r2SCAN+rVV10 with HSE06 band edges gives single-layer PbI2 contacted by Zn(0001) (remark: this method failed a lab check: a barrier's change between two contacts, against spectra) a hole barrier of 2.582 eV.
r2SCAN with HSE06 band edges gives crystalline Ru3Re on amorphous Al2O3 (remark: a learned potential made the glass; doubtful) a hole barrier of 3.794 eV.
r2SCAN with HSE06 band edges gives the amorphous HfSiO4/crystalline HfWN2 interface, interfacial oxygen 4.5 nm⁻² (remark: a learned potential made the glass; doubtful) a hole barrier of 4.149 eV.
r2SCAN with HSE06 band edges predicts that the amorphous SiO2/Cr interface (remark: a learned potential made the glass; doubtful) has a hole barrier of 5.182 eV.